HSE06 predicts that monoclinic KNdCuWO6 (P2_1, #4) has a heat of formation of -2.24 eV atom⁻¹.

PBEsol predicts that trigonal Rh2InBi2 (P-3m1, #164) has a heat of formation of -0.19 eV atom⁻¹.